Computed values

| Compound | Symmetry | Method | Magnetic moment per atom [μB per atom] |
|---|---|---|---|
| tetragonal Ti$_{3}$Re$_{2}$In$_{2}$ | I4/mmm, No. 139 | r²SCAN | 0.00 |